{"formula": "tetragonal ordered SnSe₀.₇₅Te₀.₂₅", "sg": "P4mm", "xc": "DFT-LDA", "ΔHf [eV/atom]": -0.33}
{"formula": "trigonal HfV₄S₅Se₅", "sg": "P3m1", "case": "P = 1 GPa", "xc": "PBE+D3(BJ)", "a [Å]": 3.324, "unit cell dimension c [Å]": 28.32, "volumetric mass density [g/cm³]": 5.744, "average nearest-neighbour interatomic distance [Å]": 2.436, "minimum distance from S to its nearest neighbors [Å]": 2.352, "longest center-to-vertex distance in the S coordination polyhedron [Å]": 2.373}
{"formula": "15R-zinc sulfide", "sg": "R3m", "xc": "PBE+D3(BJ)", "remark": "doubtful: it includes the strain energy of another functional's geometry", "E − E(P63mc) [meV per atom]": 0.45}
{"formula": "orthorhombic NbWCN", "sg": "Pmm2", "case": "[001], [010] shear strain component = +0.75%", "xc": "rev-vdW-DF2", "density of states N(E) averaged over approximately EF ± 0.2 eV [states/eV per atom]": 0.116}
{"formula": "rhombohedral LaN₃O₆", "sg": "R3m", "case": "(0001) in-plane biaxial strain of -2.4%", "xc": "MACE-MPA-0 (machine-learned potential)", "remark": "doubtful: it relaxed to a cell whose proportions differ from the given one's by over 8%", "total energy per atom referenced to zero strain [meV per atom]": 4.353, "avg. in-plane stress (+ = tension) [GPa]": -2.012}
{"formula": "rhombohedral CrFeCo₄Ge₂", "sg": "R-3m", "case": "(0001) in-plane biaxial strain of +2%", "xc": "DFT (PBEsol)", "remark": "doubtful", "total energy per atom referenced to zero strain [meV per atom]": 11.94}
{"formula": "tetragonal MoFeB₂", "sg": "I4₁md", "xc": "DFT (PBE)", "volumetric mass density [g/cm³]": 7.680, "average nearest-neighbour interatomic distance [Å]": 2.030, "a [Å]": 3.045, "unit cell dimension c [Å]": 16.18, "⟨dNN⟩ (Fe site, 7-fold coordination) [Å]": 2.250}
{"formula": "monoclinic W₂MoGeSi₅", "sg": "Cm", "xc": "WC", "density of states N(E) averaged over approximately EF ± 0.2 eV [states/eV per atom]": 0.113}
{"formula": "rhombohedral LaYAl₂O₆", "sg": "R32", "case": "uniaxial strain ∥ [0001]: -1%", "xc": "DFT (PBE)", "a [Å]": 5.372, "unit cell dimension c [Å]": 12.87, "volumetric mass density [g/cm³]": 5.850, "average nearest-neighbour interatomic distance [Å]": 2.001, "minimum distance from La to its nearest neighbors [Å]": 2.408, "longest center-to-vertex distance in the La coordination polyhedron [Å]": 2.408}
{"formula": "tetragonal GeZn₂PSb", "sg": "P4mm", "xc": "LAK", "computed bandgap energy [eV]": 0.00}
{"formula": "CaHfTa2O8", "sg": "P2", "case": "-0.8% uniaxial strain along [001]", "xc": "DFT (PBE)", "a [Å]": 4.988, "cell parameter along the b axis [Å]": 5.854, "unit cell dimension c [Å]": 5.223, "volumetric mass density [g/cm³]": 7.719, "average nearest-neighbour interatomic distance [Å]": 1.983, "minimum distance from Ta to its nearest neighbors [Å]": 1.895}
{"formula": "trigonal AlGa₂N₃", "sg": "P3m1", "xc": "r2SCAN meta-GGA", "volume per atom [Å³ per atom]": 11.1}
{"formula": "trigonal Sc₂Ge₂Te₅", "sg": "P-3m1", "case": "P = 6 GPa", "xc": "PBEsol0", "computed lowest direct band-gap energy E_dir [eV]": 1.304}
{"formula": "trigonal HfSSe", "sg": "P3m1", "xc": "PW91", "remark": "doubtful: it includes the strain energy of another functional's geometry", "ΔHf [eV/atom]": -1.47}
{"formula": "rhombohedral BaSc₂TiO₆", "sg": "R32", "xc": "DFT-LDA", "computed lowest direct band-gap energy E_dir [eV]": 2.198}
{"formula": "cadmium oxide (CdO)", "case": "two-dimensional structure", "xc": "HSE06 hybrid DFT", "computed bandgap energy [eV]": 1.12}